Simulation summary

When polar orthorhombic (Pca21) ZrO2 with Sc on 6.25% of the cation sites and compensating vacancies on 1.56% of the O sites ((001) film at -3% biaxial strain, one quasi-random Zr30Sc2O63 cell, lowest unconstrained path found for polarization reversal in 32 formula units) is calculated with DFT-PBEsol (remark: not checked against measurements; the path passes a structure below both polar states), the polarization switching barrier is 21.3 meV per formula unit. We ran r2SCAN + dilute-defect thermodynamics with r2SCAN vibrations on Zr on Al's site in Zr3Al (Pm-3m) (remark: not checked against measurements) and found that its log10 of the equilibrium defect site fraction (per lattice site) at 400 °C, on-stoichiometry is -5.7, its log₁₀ of the thermal-equilibrium defect concentration per lattice site at 400 °C for an 0.2 at.% Al excess is -8.6 and its log₁₀ of the thermal-equilibrium defect concentration per lattice site at 400 °C for an 0.2 at.% Zr excess is -2.7.